Calculated properties

The band of the antisymmetric deformation of CH3 bonded to Si (6 modes per cell) at the reacting site after the step Hf-O-H* + SiMe3(NMe2) → Hf-O-SiMe3* + HNMe2 (earlier: HfCl4 binds at O-H and loses Cl as HCl, then H2O replaces the grafted group's Cl with OH, releasing HCl (three times)) on hydroxylated α-cristobalite SiO2(101) (single silanols, 4.9 OH/nm²) (cell area 1.6 nm²) was studied in PBEsol (remark: such values missed their lab check in r2SCAN+rVV10; another conformer than in r2SCAN+rVV10; the product may have lower forms), where its intensity-weighted mean harmonic frequency equals 1384 cm^-1.